Simulation summary

PBE predicts that Li7AlSi2 (space group P21/m) has an average volume per atom of 15 Å³/atom.
PBE gives Nb6SiB3 (space group Amm2) an average volume per atom of 14 Å³/atom.
HSE06 gives Ca2CoFeO6 (space group P-1) a net spin moment of 0.7 μ_B/atom.
GW (G0W0@r2SCAN) predicts that Rb3YF6 (space group I4/m) has a calculated bandgap energy of 10.2 eV.
PBE gives LiYPtPb (space group F-43m) a ΔEf of -0.7 eV atom⁻¹.
r2SCAN+rVV10 predicts that Tl3(CO3)Cl (space group P63/mmc) has a density of 7.01 g/cm3, an E_compound − E_competing phases of 41 meV/atom and an E_coh per atom of 4.27 eV atom⁻¹.
r2SCAN predicts that Ca2PO3N (space group Pnma) has a net spin moment of 0.0 μ_B/atom.
r2SCAN gives TiNbAl6 (space group Cmmm) a ΔEf of -0.5 eV atom⁻¹.
r2SCAN gives U11N9 (space group C2/m) (nonmagnetic calculation) a density of 15.31 g/cm3, an E_coh per atom of 6.34 eV atom⁻¹ and an electronic DOS g(EF) of 2.716 per eV per atom.
r2SCAN+U predicts that LaFeO2 (space group R-3m) has a ΔEf of -2.5 eV atom⁻¹.
HSE06 gives Lu3O4Cl (space group R-3m) a calculated bandgap energy of 5.2 eV.
PBE predicts that LaPuSn (space group I4/mmm) has a net spin moment of 2.1 μ_B/atom.